RP-phase Sr₂TiO₄ co-doped with 2 La at the Sr site and 2 Sc at the Ti site per 4 f.u., lowest arrangement found, stress-free, space group Pc, the ideal Ruddlesden-Popper cell's axes a ≤ b by DFT (PBEsol) (remark: the same calculation in r2SCAN+rVV10 missed its lab check) → soft-mode frequency along a 150 cm-1, soft-mode frequency along b 150 cm-1, soft-mode frequency along c 200 cm-1, soft-mode share of the ionic permittivity along a 0.21, soft-mode share of the ionic permittivity along b 0.21, soft-mode share of the ionic permittivity along c 0.29
anatase TiO₂ supercell of 12 formula units with 4 Ti replaced by Al and 2 O vacancies, lowest arrangement found, stress-free, space group C2/c, the ideal anatase cell's axes a ≤ b by r2SCAN+rVV10 (remark: this method missed its lab check) → soft-mode frequency along a 206 cm-1, soft-mode frequency along b 321 cm-1, soft-mode frequency along c 355 cm-1, soft-mode share of the ionic permittivity along a 0.22, soft-mode share of the ionic permittivity along b 0.34, soft-mode share of the ionic permittivity along c 0.13
a (100) superlattice of rutile TiO2 and HfO2, 2 and 2 cation planes in turn, stress-free, space group Pc, the ideal rutile cell's axes by r2SCAN+rVV10 (remark: this method missed its lab check; the cell is polar, so this may be a frozen ferroelectric's response; undoped rutile TiO2 comes out much too soft) → soft-mode frequency along a 192 cm-1, soft-mode frequency along b 189 cm-1, soft-mode frequency along c 166 cm-1, soft-mode share of the ionic permittivity along a 0.44, soft-mode share of the ionic permittivity along b 0.27, soft-mode share of the ionic permittivity along c 0.11
TiO₂ (rutile), (101) film strained 25% of the way to the lattice of SnO2, space group P21/c, the ideal rutile cell's axes by DFT-LDA (remark: the same calculation in r2SCAN+rVV10 missed its lab check; its symmetry isn't settled; r2SCAN+rVV10 missed a lab check of how strain shifts anatase's soft mode; undoped rutile TiO2 comes out much too soft) → soft-mode frequency along a 67 cm-1, soft-mode frequency along b 77 cm-1, soft-mode frequency along c 67 cm-1, soft-mode share of the ionic permittivity along a 0.64, soft-mode share of the ionic permittivity along b 0.37, soft-mode share of the ionic permittivity along c 0.84
SrTiO₃-based perovskite alloy with 3 La on the Sr sublattice and 3 Al on the Ti sublattice per 8 formula units, one quasi-random cell, stress-free, space group P1, pseudocubic axes a ≤ b ≤ c by DFT-LDA (remark: the same calculation in r2SCAN+rVV10 missed its lab check; omits the quantum motion that keeps real SrTiO3 non-polar) → soft-mode frequency along a 103 cm-1, soft-mode frequency along b 116 cm-1, soft-mode frequency along c 173 cm-1, soft-mode share of the ionic permittivity along a 0.12, soft-mode share of the ionic permittivity along b 0.12, soft-mode share of the ionic permittivity along c 0.13
perovskite SrTiO₃:Zr (1 Zr_Ti per 4 f.u.), (001) film clamped to the lattice of SrVO3, space group P4, pseudocubic axes a ≤ b by DFT (PBEsol) (remark: the same calculation in r2SCAN+rVV10 missed its lab check; for one orientation of the dopants; the cell is polar, so this may be a frozen ferroelectric's response; r2SCAN+rVV10 missed a lab check of how strain shifts anatase's soft mode; omits the quantum motion that keeps real SrTiO3 non-polar) → soft-mode frequency along a 142 cm-1, soft-mode frequency along b 142 cm-1, soft-mode frequency along c 131 cm-1, soft-mode share of the ionic permittivity along a 0.22, soft-mode share of the ionic permittivity along b 0.22, soft-mode share of the ionic permittivity along c 0.15
rutile-type TiO₂ with 1 Sr and 2 Ta substituted on the Ti sublattice per 8-formula-unit cell, lowest arrangement found, stress-free, space group Cm, the ideal rutile cell's axes a ≤ b by DFT (PBEsol) (remark: the same calculation in r2SCAN+rVV10 missed its lab check; the cell is polar, so this may be a frozen ferroelectric's response; undoped rutile TiO2 comes out much too soft) → soft-mode frequency along a 200 cm-1, soft-mode frequency along b 200 cm-1, soft-mode frequency along c 112 cm-1, soft-mode share of the ionic permittivity along a 0.28, soft-mode share of the ionic permittivity along b 0.28, soft-mode share of the ionic permittivity along c 0.28
anatase (TiO₂)_8 containing 2 substitutional Te at Ti positions, one quasi-random cell, stress-free, space group P-1, the ideal anatase cell's axes a ≤ b by DFT-LDA (remark: the same calculation in r2SCAN+rVV10 missed its lab check) → soft-mode frequency along a 279 cm-1, soft-mode frequency along b 137 cm-1, soft-mode frequency along c 116 cm-1, soft-mode share of the ionic permittivity along a 0.35, soft-mode share of the ionic permittivity along b 0.35, soft-mode share of the ionic permittivity along c 0.21
rocksalt SrO/BaO (001) superlattice, 2 and 1 cation planes in turn, stress-free, space group I4/mmm, pseudocubic axes a ≤ b by DFT (PBEsol) (remark: the same calculation in r2SCAN+rVV10 missed its lab check) → soft-mode frequency along a 136 cm-1, soft-mode frequency along b 136 cm-1, soft-mode frequency along c 87 cm-1, soft-mode share of the ionic permittivity along a 0.85, soft-mode share of the ionic permittivity along b 0.85, soft-mode share of the ionic permittivity along c 0.93
rutile TiO₂ with 2 B_Ti and 1 V_O per 16-f.u. cell, lowest arrangement found, stress-free, space group P1, the ideal rutile cell's axes a ≤ b by DFT-LDA (remark: the same calculation in r2SCAN+rVV10 missed its lab check; the cell is polar, so this may be a frozen ferroelectric's response; undoped rutile TiO2 comes out much too soft) → soft-mode frequency along a 179 cm-1, soft-mode frequency along b 86 cm-1, soft-mode frequency along c 139 cm-1, soft-mode share of the ionic permittivity along a 0.15, soft-mode share of the ionic permittivity along b 0.14, soft-mode share of the ionic permittivity along c 0.19
anatase TiO2 with 1 Dy for Ti and 1 Ta for Ti in 8 formula units, lowest arrangement found, stress-free, space group Cm, the ideal anatase cell's axes a ≤ b by DFT-LDA (remark: the same calculation in r2SCAN+rVV10 missed its lab check; functionals disagree on whether it's polar; the cell is polar, so this may be a frozen ferroelectric's response) → soft-mode frequency along a 240 cm-1, soft-mode frequency along b 30 cm-1, soft-mode frequency along c 267 cm-1, soft-mode share of the ionic permittivity along a 0.35, soft-mode share of the ionic permittivity along b 0.31, soft-mode share of the ionic permittivity along c 0.19
rutile-based superlattice of TiO₂ and SiO₂ layered parallel to the (001) plane, 1 and 1 cation planes in turn, stress-free, space group Cmmm, the ideal rutile cell's axes a ≤ b by DFT-LDA (remark: the same calculation in r2SCAN+rVV10 missed its lab check; undoped rutile TiO2 comes out much too soft) → soft-mode frequency along a 268 cm-1, soft-mode frequency along b 268 cm-1, soft-mode frequency along c 104 cm-1, soft-mode share of the ionic permittivity along a 0.55, soft-mode share of the ionic permittivity along b 0.55, soft-mode share of the ionic permittivity along c 0.94
rutile TiO2 with 4 interstitial H and 1 Ti vacancy in 16 formula units, lowest arrangement found, stress-free, space group C2/m, the ideal rutile cell's axes a ≤ b by DFT-LDA (remark: the same calculation in r2SCAN+rVV10 missed its lab check; functionals disagree on whether it's polar; undoped rutile TiO2 comes out much too soft) → soft-mode frequency along a 160 cm-1, soft-mode frequency along b 160 cm-1, soft-mode frequency along c 77 cm-1, soft-mode share of the ionic permittivity along a 0.31, soft-mode share of the ionic permittivity along b 0.31, soft-mode share of the ionic permittivity along c 0.37
yttrium- and chlorine-doped TiO₂ anatase (2 Y in place of titanium and 2 Cl in place of oxygen in 8 formula units), lowest arrangement found, stress-free, space group P-1, the ideal anatase cell's axes a ≤ b by DFT-LDA (remark: the same calculation in r2SCAN+rVV10 missed its lab check; functionals give different forms of the anatase cell) → soft-mode frequency along a 141 cm-1, soft-mode frequency along b 141 cm-1, soft-mode frequency along c 96 cm-1, soft-mode share of the ionic permittivity along a 0.12, soft-mode share of the ionic permittivity along b 0.20, soft-mode share of the ionic permittivity along c 0.13
Ruddlesden-Popper Sr4Hf3O10, stress-free, space group P21/c, the ideal Ruddlesden-Popper cell's axes a ≤ b by DFT (PBEsol) (remark: the same calculation in r2SCAN+rVV10 missed its lab check; the Ruddlesden-Popper cell can't hold tilts that may lower it) → soft-mode frequency along a 175 cm-1, soft-mode frequency along b 175 cm-1, soft-mode frequency along c 143 cm-1, soft-mode share of the ionic permittivity along a 0.14, soft-mode share of the ionic permittivity along b 0.14, soft-mode share of the ionic permittivity along c 0.17
TiO₂ (rutile), (110) film clamped to the lattice of RhO2, space group Cmm2, the ideal rutile cell's axes a ≤ b by DFT (PBEsol) (remark: the same calculation in r2SCAN+rVV10 missed its lab check; the cell is polar, so this may be a frozen ferroelectric's response; r2SCAN+rVV10 missed a lab check of how strain shifts anatase's soft mode; undoped rutile TiO2 comes out much too soft) → soft-mode frequency along a 131 cm-1, soft-mode frequency along b 131 cm-1, soft-mode frequency along c 160 cm-1, soft-mode share of the ionic permittivity along a 0.65, soft-mode share of the ionic permittivity along b 0.65, soft-mode share of the ionic permittivity along c 0.20